porous organosilicate glass (SiCOH) with two methyl groups to three Si (modelled as Si27C18O45H54), reaction Si-CH3 + H2 → Si-H + CH4 of one molecule with one Si-CH3 bond, at one 1.84 Å bond picked as typical, with the attacked Si bonded to 3 O and 1 C, and the leaving C to 3 H and 1 Si at angles of 111°, 111° and 111° to the bond / PBE0-D3(BJ) on r2SCAN+rVV10 geometries (remark: the glass is a bond-switching model) / calculated E_LUMO − E_HOMO at Γ for the starting cell without the molecule 7.82 eV / calculated band gap E_g of the simulation cell (Γ point, pre-reactive complex) 7.85 eV / calculated transition-state band gap at Γ 6.17 eV / calculated Γ-point band gap of the product supercell 7.87 eV
C in place of one Nb atom in the top plane of the Nb(110) surface, C relaxes off the site / rev-vdW-DF2 / z(C) − z(top atoms of clean surface) -0.77 Å / C displacement from the ideal lattice site 1.26 Å / r(C–nearest Nb) 2.14 Å / QTAIM charge of C -1.52 e / greatest distance moved by a host atom 0.27 Å
H_i in a-In-Ga-Zn-O (In:Ga:Zn = 1:1:4) / HISS (remark: a learned potential made the glass; not checked against measurements; some of its traps are shallow in r2SCAN, and may ionise in a larger cell) / site-to-site spread (1σ) in the energy of an OH group next to two trapped electrons, referenced to the hydride, for charge state -1 0.46 eV
gas-phase O⁺ formation via e⁻ + RuO → Ru + O⁺ + 2e⁻ / CCSD(T)//ωB97X-D3(BJ) (remark: not checked against measurements; some of this molecule's thresholds have a large triples correction; an atom's spin-orbit lowering may be too small) / thermodynamic threshold (T = 0 K) 18.34 eV
C-type dysprosia, Al interstitial, with the pure elements as reservoirs / HSE06 hybrid DFT (remark: a lower state may be missing; the guest's 4f shell is frozen; not checked against measurements) / defect formation energy at the valence band maximum (q = -1) 9.77 eV
the reaction WHO2Cl* + H* → WO2Cl* + H2* on W(110) / r2SCAN+rVV10//rev-vdW-DF2 (remark: the same calculation in rev-vdW-DF2 missed its lab check; probably too high; only an estimate, as no saddle converged) / reaction barrier referenced to the separately adsorbed reactants 1.75 eV
rhodium silicide (space group Pnma, orthorhombic) / r2SCAN + Boltzmann transport (remark: this method missed its lab check) / electron-phonon resistivity at 295 K along [100] 244 μΩ-cm / b-axis phonon-limited resistivity at 295 K 24.0 μΩ-cm / phonon-limited electrical resistivity along c at 295 K 65.1 μΩ-cm / phonon-limited electrical resistivity at 295 K, averaged over directions 49.1 μΩ-cm
reactant-side complex (gas-phase ligand exchange, HfF4 + Zn(C2H5)2 → Hf(C2H5)F3 + Zn(C2H5)F), singlet / ωB97X-D3(BJ) / entropy relative to the separated reactants at 298 K and 1 bar -161.1 J/(mol K) / Hirshfeld partial charge summed over the first reactant's atoms -0.21 e
gas-phase reaction SiMe2(NMe2)2 + NH3 → SiMe2(NH2)(NMe2) + HNMe2 / PBE0-D3(BJ) (remark: not checked against measurements) / reaction enthalpy change, ΔH_rxn (298 K) 4.3 kJ mol⁻¹ / ΔrS(298 K, 1 bar) 31 J/(mol K)
reaction Cu(hfac)2* → Cu(CF3C(O)CC(CF3)O)(hfac)* + H* on Cu(111), hfac: hexafluoroacetylacetonate / harmonic transition-state theory on optB88-vdW//rev-vdW-DF2 (remark: the same calculation in rev-vdW-DF2 missed its lab check on barriers; the barrier may be too low, as DFT didn't follow the whole path) / 200 °C forward rate constant, log10(k/s⁻¹) 0.6 / 300 °C forward rate constant, log10(k/s⁻¹) 2.7 / 400 °C forward rate constant, log10(k/s⁻¹) 4.2 / log₁₀(k_−1/s⁻¹), reverse step, per site with θ = 1 for each reacting adsorbate, T = 300 °C 6.2 / log₁₀ of the surface reaction probability per collision from the gas phase at 300 °C 0.0
gaseous CoCl(CO)2, name: dicarbonylchlorocobalt / ωB97M-V//ωB97X-D3(BJ) / 2S+1 (ground state) 3
bare Ta(110) surface, ordered monolayer of the phosphonic acid C10H6F17O3P (R-PO(OH)2 → RPO3H* + ½ H2, R = 1H,1H,2H,2H-perfluorodecyl), 2.61 molecules per nm², 1 per cell / rev-vdW-DF2 (remark: this kind of calculation missed its lab check; such changes were mostly too negative) / ΔΦ -0.98 eV
interstitial C near the interface of SiO2 on the polar faces of 4H-SiC, 1.0 Å into the amorphous SiO2 from interface 1, the Si face, (0001), of 4H-SiC against SiO2, bonded to 1 H + 1 O + 1 Si at charge +2, bonded to 1 O + 3 Si at charge -2 / HISS (remark: one site in one model; the defect moves or rebonds away from this site; the same calculation in HSE06 missed its lab check) / effective correlation energy U_eff at charge state +1 -0.67 eV
monoclinic hafnia, V_O, fourfold O site, charge +2 / r2SCAN meta-GGA (remark: a lower structure may have been missed; this charge state may not be the stable one) / distance of the nearest oxygen neighbor from the vacancy center 2.19 Å / radial distance r from the vacancy to the 2nd nearest of its neighbouring O atoms 2.31 Å / distance from the vacancy site to its 2 nearest Hf neighbors 2.34 Å / 3rd shortest vacancy–Hf distance 2.39 Å / radial distance r from the vacancy to its 4th nearest hafnium atom 2.42 Å / 3rd shortest vacancy–O distance 2.46 Å
BH2OC(CF3)(CHC(CF3)(O)) on Ir(211) / detailed balance with unit sticking on rev-vdW-DF2 (remark: this method missed its lab check on binding energies; a bond is so stretched that an adsorbate may be little more than its pieces; some starts fell apart, so it may be short-lived) / base-10 logarithm of the desorption rate constant in s⁻¹ at 200 °C -11.3 / base-10 logarithm of the desorption rate constant in s⁻¹ at 300 °C -6.2 / base-10 logarithm of the desorption rate constant in s⁻¹ at 400 °C -2.6
two-atom system of uncharged Rb and Tl in free space, lowest electronic state found, head-on collision, by centre-of-mass energy / scalar-relativistic Hartree-Fock (remark: not checked against measurements; lacks spin-orbit coupling, which matters here) / minimum approach distance at an energy of 1 eV 2.711 Å / minimum approach distance at an energy of 3 eV 2.346 Å / minimum approach distance at an energy of 10 eV 1.942 Å / minimum approach distance at an energy of 30 eV 1.591 Å / minimum approach distance at an energy of 100 eV 1.247 Å
dissociation of adsorbed PH2 into adsorbed PH and H on Ru(0001) / non-spin-polarized r2SCAN+rVV10//rev-vdW-DF2 (remark: the same calculation in rev-vdW-DF2 missed its lab check; these minima needn't be the lowest) / E_TS − E_min, with min the local minimum just before the transition state 0.007 eV / transition-state energy relative to the local minimum just after it on the reaction path 0.975 eV
amorphous In-Ga-Zn oxide (In:Ga:Zn = 4:1:1), Zn atom (neighbours O at 1.90, 1.96, 2.03 and 2.16 Å; nearest metal Zn at 3.04 Å; 4.82 Å from the defect) at an O vacancy (charge +1; the missing O was bonded to 2 In and 1 Ga; nearest metals In at 1.5 Å, Ga at 2.6 Å, In at 2.7 Å, Zn at 3.2 Å and In at 4.7 Å) / r2SCAN meta-GGA (remark: a learned potential made the glass; this form is never the stable one in HSE06) / s-channel spin population in the atom's projector augmented-wave sphere 0.003 electrons / p-electron spin moment of the atom within its PAW sphere 0.002 electrons / d spin density integrated over the atom's PAW sphere 0.000 electrons
InGaZnO4 (space group P2/m), Al on Zn's site next to Mg on Zn's site, Ga and Zn ordered in rows, charge +1, atom: Mg with 5 O at 1.96 to 2.19 Å, part of the defect / PBEsol ΔSCF on r2SCAN geometries (remark: such values missed their lab check, which had only other elements; the frozen core may make Mg's shifts 10 to 20% too large) / ΔE_B(Mg 2p) relative to Mg_Zn (q = 0) 0.38 eV
two-atom system of uncharged P and As in free space, lowest electronic state found, relative to the separate atoms / scalar-relativistic r2SCAN (remark: not checked against measurements) / interaction potential at an internuclear distance of 1.8 Å -3.515 eV / interaction potential at an internuclear distance of 2 Å -4.287 eV
V_O in a-In-Ga-Zn-O (In:Ga:Zn = 3:1:1) / HSE06 (relaxed in HSE06) (remark: a learned potential made the glass; not checked against measurements; the RPA puts such levels lower in energy; some of its traps are shallow in r2SCAN, and may ionise in a larger cell) / σ[ε(+2/0)] over samples, each charge at its lowest-energy site 0.23 eV
clean Si(001)-(2×1) surface, ε_xx = ε_yy = −3.0%, reaction AsH3(g) → AsH2* + H* (dissociative adsorption) at the two atoms of one dimer (bare Si and bare Si), 2.22 nm² cell / r2SCAN+rVV10 / d(As–Si) at the TS (bond formed) 2.40 Å / d(H–Si) at the TS (bond formed) 2.11 Å / transition-state interatomic distance of the As–H bond broken in the reaction 1.65 Å / lower bound on the magnitude of the imaginary frequency at the transition state 866 cm^-1
the second transition state in the aqueous cleavage of the Si-N bond of Si(OH)3-N(SiH3)2 (a cluster model of silicon nitride) by F⁻, 3 further explicit waters, etchant at 1 mol/L, associative path; at this point: H transfer / ωB97M-V/SMD//B3LYP-D4 / Wiberg bond index of the Si–N bond to the leaving group 0.43 / central Si atomic charge (IAO) 1.88 e / intrinsic atomic orbital (IAO) charge of the departing nitrogen -1.20 e
first transition state in the aqueous cleavage of the Si-N bond of SiF3-NHSiH3 (a cluster model of silicon nitride) by F⁻, no further explicit waters, etchant at 1 mol/L, associative path; at this point: Si-F forms / ωB97M-V/SMD//B3LYP-D4 / Wiberg bond index of the Si–N bond to the leaving group 0.87 / central Si atomic charge (IAO) 2.06 e / intrinsic atomic orbital (IAO) charge of the departing nitrogen -1.24 e / Wiberg bond index of the forming Si–F bond 0.08
gaseous sulfur hexafluoride (SF6), S atom (bonded to 6 F), isolated molecule / HSE06 ΔSCF on r2SCAN+rVV10 geometries / S 2p3/2 core ionization energy (vacuum-level reference, calibrated using one measured peak) 180.39 eV / ΔBE(S 2p3/2) vs. gas-phase H2S (reference S bonded to 2 H) 10.19 eV
clean TiN(100) surface, RuO4 adsorbed on a full inhibitor layer of acetylacetone (enol) (bound by Hacac → C5H7O2* + ½ H2; 3.4 per nm²), 1.78 nm² cell, gas at 10 Pa / transition-state theory on optB88-vdW//r2SCAN+rVV10 (remark: not checked against measurements; each molecule is taken to wait as the bound ion; it binds more strongly between the inhibitors; its electronic state is in doubt; the adsorbed precursor is ionized, so this holds only at about one per cell; with estimated vibrations) / log10 of the equilibrium site occupancy (fraction of sites) by the intact molecule at 250 °C, neglecting reactions 0.0
Hf/1H-WS2 free-standing monolayer with two adjacent top-face S monovacancies (one Hf atom), where it lands from above / r2SCAN+rVV10 / atoms-in-molecules (AIM) charge on Hf 1.32 e / Hirshfeld-partitioned spin magnetization on Hf 0.00 Bohr magnetons / total magnetic moment 0 Bohr magnetons / minimum Hf–W distance 2.68 Å / minimum Hf–S distance 2.76 Å
interstitial O2 in a-InGaZnO with In:Ga:Zn = 1:3:2, at a site beside a void where it rests at charge 0 as a triplet O2 molecule, with O bonded to In at 2.39 Å, and O bonded to Zn at 2.41 Å, Fermi level at the conduction band minimum, against O2 gas / DD-PBE0 (remark: a learned potential made the glass; not checked against measurements, and a related check on crystals missed; without dispersion; one site in one model) / ΔE_f (charge 0) 1.72 eV / ΔE_f (charge -1) -0.03 eV / ΔE_f (charge -2) -1.35 eV
Si0.5Ge0.5(100)-(2×1), with one Cl on each dimer atom, etch step (*Ge)(*Si)(*SiCl)GeCl + HCl(g) → (*Si)(*SiCl)GeCl2 + *GeH (HCl breaking the Ge-Ge back bond), at the Ge that starts bonded to Cl at 2.16, Si at 2.40, Si at 2.47 and Ge at 2.44 Å, whose 2.44 Å bond breaks, 1.22 nm² cell / HSE06-D3(BJ)//r2SCAN+rVV10 with a ωB97M-V cluster correction (remark: r2SCAN+rVV10 missed its lab check on barriers; a lower path may exist; one random arrangement of the alloy) / E_act (adsorbed reactants → TS) 2.25 eV / E_TS (relative to separated reactants) 2.10 eV / reverse activation barrier 1.50 eV / ΔE‡_overall (maximum of E_j − E_i with state j after state i) 2.25 eV
pentatungsten trisilicide (space group I4/mcm, tetragonal), (111) top surface, current in that plane and perpendicular to [10-1], single crystal with fully diffuse surfaces / r2SCAN + a Boltzmann size-effect model (remark: not checked against measurements; its bulk resistivity comes from a calculation that missed its lab check) / resistivity at 295 K for a film thickness of 5 nm 60.7 μΩ-cm / resistivity at 295 K for a film thickness of 10 nm 53.1 μΩ-cm / resistivity at 295 K for a film thickness of 20 nm 49.4 μΩ-cm
CH3NH2 adsorbate on CoSi2(111), Si-terminated / optB88-vdW//rev-vdW-DF2 (remark: the same calculation in rev-vdW-DF2 missed its lab check on binding energies) / Gibbs adsorption energy within the harmonic approximation at 200 °C and 10 Pa 0.11 eV / Gibbs adsorption energy within the harmonic approximation at 300 °C and 10 Pa 0.35 eV / Gibbs adsorption energy within the harmonic approximation at 400 °C and 10 Pa 0.59 eV
polar orthorhombic (Pca21) ZrO2 with Sm on 6.25% of the cation sites and compensating vacancies on 1.56% of the O sites, stress-free, one quasi-random Zr30Sm2O63 cell / r2SCAN meta-GGA (remark: not checked against measurements) / Hill-averaged bulk modulus 195 GPa / G_VRH 96 GPa